A Ga atom (bonded to 5 O at 1.84 to 2.05 Å) in low-density amorphous structure of InGaZnO4 at 5.53 grams per cubic centimetre (defect-free, quenched sample 7) was studied in DFT-r2SCAN (remark: such values missed their lab check; a learned potential made the glass), where its NQCC C_Q for Ga-71 equals -12.0 MHz and its quadrupolar asymmetry equals 0.21.